Computed values

Q: What does r2SCAN give for Ir3 Y1 Zn2 [P6/mmm, hexagonal]?
A: The mean Bader basin volume (Y) is 15.3 Å³, the mean Bader basin volume (Ir) is 20.8 Å³ and the mean Bader basin volume (Zn) is 11.5 Å³.

Q: What does r2SCAN give for Ge13 P1 Si17 Zn1 [Pm, monoclinic]?
A: The mean Bader basin volume (Zn) is 16.1 Å³, the mean Bader basin volume (Ge) is 22.7 Å³, the mean Bader basin volume (Si) is 19.9 Å³ and the mean Bader basin volume (P) is 25.2 Å³.

Q: What does r2SCAN give for SmCuPb [P63/mmc]?
A: The mean Bader basin volume (Sm) is 20.3 Å³, the mean Bader basin volume (Cu) is 18.6 Å³ and the mean Bader basin volume (Pb) is 31.8 Å³.

Q: What does r2SCAN give for Al1 Mn2 V1 [P4/mmm, tetragonal]?
A: The mean Bader basin volume (Mn) is 15.6 Å³, the mean Bader basin volume (V) is 12.2 Å³ and the mean Bader basin volume (Al) is 12.3 Å³.

Task: estimate the r2SCAN+rVV10 result for Cs1 Ho3 Te5 [Pnma, orthorhombic].
Answer: mean Bader basin volume (Cs) 40.8 Å³, mean Bader basin volume (Ho) 17.3 Å³ and mean Bader basin volume (Te) 46.7 Å³

Q: What does r2SCAN give for Sr3ReH7 [P63/mmc]?
A: The mean Bader basin volume (Sr) is 20.1 Å³, the mean Bader basin volume (Re) is 19.4 Å³ and the mean Bader basin volume (H) is 12.2 Å³.

Task: estimate the r2SCAN result for ScAu3Al [C2/m].
Answer: mean Bader basin volume (Sc) 10.2 Å³, mean Bader basin volume (Au) 22.8 Å³ and mean Bader basin volume (Al) 8.8 Å³

Task: estimate the r2SCAN+rVV10 result for Ca1 Ni1 Sr1 [P21/m, monoclinic].
Answer: mean Bader basin volume (Sr) 33.2 Å³, mean Bader basin volume (Ca) 28.4 Å³ and mean Bader basin volume (Ni) 34.3 Å³

Task: estimate the r2SCAN result for Be1 Cr1 Rb1 S3 [Cmcm, orthorhombic].
Answer: mean Bader basin volume (Rb) 26.3 Å³, mean Bader basin volume (Be) 2.0 Å³, mean Bader basin volume (Cr) 9.7 Å³ and mean Bader basin volume (S) 28.4 Å³

Task: estimate the r2SCAN+rVV10 result for C16H20N2O8 [P-1, triclinic].
Answer: mean Bader basin volume (C) 9.0 Å³, mean Bader basin volume (H) 4.3 Å³, mean Bader basin volume (O) 15.4 Å³ and mean Bader basin volume (N) 13.6 Å³

Task: estimate the r2SCAN result for Ba3 Pt2 Sn3 [Cmcm, orthorhombic].
Answer: mean Bader basin volume (Ba) 29.3 Å³, mean Bader basin volume (Pt) 30.4 Å³ and mean Bader basin volume (Sn) 32.4 Å³

Task: estimate the r2SCAN+U result for V2O3F [Imma].
Answer: mean Bader basin volume (V) 7.5 Å³, mean Bader basin volume (O) 12.1 Å³ and mean Bader basin volume (F) 11.7 Å³

Q: What does r2SCAN give for C2 Hf4 Sb1 Sn1 [P-6m2, hexagonal]?
A: The mean Bader basin volume (Hf) is 13.6 Å³, the mean Bader basin volume (Sn) is 28.0 Å³, the mean Bader basin volume (C) is 14.5 Å³ and the mean Bader basin volume (Sb) is 27.2 Å³.

Task: estimate the r2SCAN result for Ba1 O11 P4 [P21/c, monoclinic].
Answer: mean Bader basin volume (Ba) 26.6 Å³, mean Bader basin volume (P) 3.0 Å³ and mean Bader basin volume (O) 17.8 Å³

Task: estimate the r2SCAN result for La1 Pd2 Si2 [I4/mmm, tetragonal].
Answer: mean Bader basin volume (La) 20.5 Å³, mean Bader basin volume (Pd) 19.1 Å³ and mean Bader basin volume (Si) 16.3 Å³

Q: What does r2SCAN give for La3Rh3Si2 [Pnma]?
A: The mean Bader basin volume (La) is 22.8 Å³, the mean Bader basin volume (Rh) is 24.0 Å³ and the mean Bader basin volume (Si) is 16.8 Å³.

Q: What does r2SCAN give for Au1 N2 Sc4 Sn1 [P-6m2, hexagonal]?
A: The mean Bader basin volume (Sc) is 10.5 Å³, the mean Bader basin volume (Au) is 28.3 Å³, the mean Bader basin volume (Sn) is 30.6 Å³ and the mean Bader basin volume (N) is 15.1 Å³.

Task: estimate the r2SCAN result for Hf1 In1 Pt1 Rh1 [I-4m2, tetragonal].
Answer: mean Bader basin volume (Hf) 12.7 Å³, mean Bader basin volume (Rh) 18.5 Å³, mean Bader basin volume (Pt) 21.3 Å³ and mean Bader basin volume (In) 15.5 Å³

Task: estimate the r2SCAN result for B2 Co3 Tm1 [P6/mmm, hexagonal].
Answer: mean Bader basin volume (Tm) 13.1 Å³, mean Bader basin volume (Co) 11.1 Å³ and mean Bader basin volume (B) 8.3 Å³

Task: estimate the r2SCAN result for Nb2 Zn1 [P42/mnm, tetragonal].
Answer: mean Bader basin volume (Nb) 17.1 Å³ and mean Bader basin volume (Zn) 15.4 Å³

Task: estimate the r2SCAN result for P6 Ti1 Y5 [C2/m, monoclinic].
Answer: mean Bader basin volume (Y) 14.8 Å³, mean Bader basin volume (Ti) 10.8 Å³ and mean Bader basin volume (P) 28.9 Å³

Task: estimate the r2SCAN result for In1 Pt6 Zr1 [P4/mmm, tetragonal].
Answer: mean Bader basin volume (Zr) 11.3 Å³, mean Bader basin volume (Pt) 17.6 Å³ and mean Bader basin volume (In) 13.1 Å³

Task: estimate the r2SCAN result for F12 Hg4 Ra1 [Im-3m, cubic].
Answer: mean Bader basin volume (Ra) 25.5 Å³, mean Bader basin volume (Hg) 17.3 Å³ and mean Bader basin volume (F) 15.5 Å³

Task: estimate the r2SCAN result for Cu4 Ge2 Mn3 [P-62m, hexagonal].
Answer: mean Bader basin volume (Mn) 11.6 Å³, mean Bader basin volume (Cu) 12.9 Å³ and mean Bader basin volume (Ge) 16.5 Å³

Task: estimate the r2SCAN result for GdCuO3 [Pnma].
Answer: mean Bader basin volume (Gd) 13.7 Å³, mean Bader basin volume (Cu) 8.3 Å³ and mean Bader basin volume (O) 12.0 Å³

Task: estimate the r2SCAN result for Ag4 Al2 Mg3 [C2/m, monoclinic].
Answer: mean Bader basin volume (Mg) 6.3 Å³, mean Bader basin volume (Ag) 27.6 Å³ and mean Bader basin volume (Al) 15.8 Å³

Task: estimate the r2SCAN result for Ba2 In2 Mg2 Sr1 [R-3m, rhombohedral].
Answer: mean Bader basin volume (Ba) 36.4 Å³, mean Bader basin volume (Sr) 22.3 Å³, mean Bader basin volume (Mg) 15.7 Å³ and mean Bader basin volume (In) 59.7 Å³

Q: What does r2SCAN give for Y5SeS5 [C2/m]?
A: The mean Bader basin volume (Y) is 15.1 Å³, the mean Bader basin volume (Se) is 29.9 Å³ and the mean Bader basin volume (S) is 30.4 Å³.

Q: What does r2SCAN give for Hf2 Sn1 Ti3 [Fmmm, orthorhombic]?
A: The mean Bader basin volume (Hf) is 19.9 Å³, the mean Bader basin volume (Ti) is 16.4 Å³ and the mean Bader basin volume (Sn) is 28.4 Å³.

Q: What does r2SCAN+rVV10 give for Fr2 Po2 Pt1 [Immm, orthorhombic]?
A: The mean Bader basin volume (Fr) is 44.0 Å³, the mean Bader basin volume (Pt) is 30.1 Å³ and the mean Bader basin volume (Po) is 44.3 Å³.

Q: What does r2SCAN give for YCu3Au2 [P6/mmm]?
A: The mean Bader basin volume (Y) is 15.7 Å³, the mean Bader basin volume (Cu) is 14.5 Å³ and the mean Bader basin volume (Au) is 20.8 Å³.

Q: What does r2SCAN give for Mo1 Zr5 [P4/mmm, tetragonal]?
A: The mean Bader basin volume (Zr) is 21.4 Å³ and the mean Bader basin volume (Mo) is 23.6 Å³.